Calculated properties

crystal & case & functional & result \\
\hline
transition state for the gas-phase ligand-exchange reaction ReCl$_{5}$ + BH$_{3}$ → ReHCl$_{4}$ + BH$_{2}$Cl & step 1 of 2 along the triplet reaction coordinate & ωB97X-V & imaginary frequency magnitude 104 cm⁻¹; overall charge on the first reactant's atoms by Hirshfeld (stockholder) partitioning 0.14 e; sum of atomic spin populations over the first reactant 2.00 \\
the transition state of the gas-phase addition Nb((CH3)3CN)(N(CH3)2)3 + BCl3 → Nb(BCl2NC(CH3)3)(N(CH3)2)3Cl & singlet path, step 2 of 2 & ωB97X-D3(BJ) & imaginary frequency magnitude 130 cm⁻¹; length of the extra niobium-chlorine bond connecting the two reaction partners 2.81 Å; Mayer bond order of the additional Nb–Cl bond between the two reactants 0.44; overall charge on the first reactant's atoms by Hirshfeld (stockholder) partitioning 0.26 e \\
transition state of the gas-phase abstraction Mo((CH3)3CN)2(N(CH3)2)2 + OH → Mo(CH3C(CH2)(CH3)N)((CH3)3CN)(N(CH3)2)2 + H2O & reaction path with 2S+1 = 2 & ωB97X-D3(BJ) & imaginary frequency magnitude 1232 cm⁻¹; overall charge on the first reactant's atoms by Hirshfeld (stockholder) partitioning 0.15 e; sum of atomic spin populations over the first reactant 0.41 \\
transition state for the gas-phase silylation reaction CoCl$_{2}$ + SiHCl$_{3}$ → Co(SiCl$_{3}$)Cl + HCl & spin quartet & ωB97X-D3(BJ) & imaginary frequency magnitude 259 cm⁻¹; length of the extra cobalt-chlorine bond connecting the two reaction partners 2.42 Å; Mayer bond order of the additional Co–Cl bond between the two reactants 0.44; length of the extra cobalt-hydrogen bond connecting the two reaction partners 1.97 Å; Mayer bond order of the additional Co–H bond between the two reactants 0.13; overall charge on the first reactant's atoms by Hirshfeld (stockholder) partitioning -0.05 e \\
transition state of the gas-phase ligand exchange Co(tmeda)Cl2 + SiH2I2 → Co(tmeda)ClI + SiH2ClI & quartet path; tmeda: tetramethylethylenediamine & ωB97X-D3(BJ) & imaginary frequency magnitude 99 cm⁻¹; overall charge on the first reactant's atoms by Hirshfeld (stockholder) partitioning 0.17 e; sum of atomic spin populations over the first reactant 2.93 \\
gas-phase transition state for the protolysis WOCl$_{4}$ + CH$_{3}$C(O)OH → WO(CH$_{3}$C(O)O)Cl$_{3}$ + HCl & S = 0 pathway & ωB97X-D3(BJ) & imaginary frequency magnitude 43 cm⁻¹; overall charge on the first reactant's atoms by Hirshfeld (stockholder) partitioning 0.02 e \\
WOCl$_{4}$ + PH$_{3}$ → WO(PH$_{2}$)Cl$_{3}$ + HCl TS (protolysis, gas phase) & S = 0 pathway & ωB97X-D3(BJ) & imaginary frequency magnitude 922 cm⁻¹; overall charge on the first reactant's atoms by Hirshfeld (stockholder) partitioning -0.14 e \\
the transition state of the gas-phase ligand exchange HfI4 + BCl3 → HfClI3 + BCl2I & singlet path, step 2 of 2 & ωB97X-D3(BJ) & imaginary frequency magnitude 152 cm⁻¹; overall charge on the first reactant's atoms by Hirshfeld (stockholder) partitioning 0.12 e \\
the transition state of the gas-phase protolysis Mo((CH3)3CN)2(N(CH3)2)2 + N2H4 → Mo((CH3)3CN)2(N(CH3)2)(NH2NH) + HN(CH3)2 & singlet path & ωB97X-D3(BJ) & imaginary frequency magnitude 1275 cm⁻¹; overall charge on the first reactant's atoms by Hirshfeld (stockholder) partitioning 0.08 e \\